First-principles data

Cs2LiSbCl6 [Fm-3m]
functional: r2SCAN+rVV10
calculated density: 3.57 g/cm^3
E$_{compound}$ − E$_{competing}$ phases: -3 meV per atom
crystal binding energy relative to isolated atoms: 3.25 eV per atom

orthorhombic Ba$_3$Nb$_{16}$O$_{23}$ [Cmmm]
functional: r²SCAN
calculated density: 6.90 g/cm^3
E$_{compound}$ − E$_{competing}$ phases: -6 meV per atom
crystal binding energy relative to isolated atoms: 6.78 eV per atom
DOS at the Fermi level: 0.17 per eV per atom